First-principles data

Rb3SbF6 (R3), Hf substituting for Sb, 1 in 4 / HSE06 (remark: doubtful: it includes the strain energy of another functional's geometry) / substitutional energy: -4.58 eV
I6Na2U (#148), 2D sheet, 2 ML / PET-OMat-S+D3(BJ) (machine-learned potential) / cleaving energy: 0.20 J/m^2